GaNiCoFe [F-43m] / r2SCAN meta-GGA / ΔHf -0.26 eV per atom
wolframite-type scandium tantalate [P2/c] / r2SCAN meta-GGA / total (electronic + ionic) dielectric constant 22.2
Ga2BeO4 [Pnma], (001) facet / r2SCAN meta-GGA / surface energy γ 1.06 J/m^2
Al2Zn2La [I4/mmm], no spin / r2SCAN meta-GGA / calculated electronic band gap 0.00 eV